## quartz (SiO₂) (P3₂21, #154), As_Si–Al_Si center, charge -1, spin 1/2, about C1 symmetry, nucleus: O with 1 Si at 1.61 Å and 1 As at 1.85 Å, 1.85 Å from the atom with the most spin
r²SCAN on HSE06 geometries results
remark: this charge is never the stable one; in a test radical the isotropic part was over 25% off the all-electron value
isotropic ¹⁷O hyperfine coupling a: -147 MHz
axial ¹⁷O hyperfine coupling b (A∥ = a + 2b): -37.3 MHz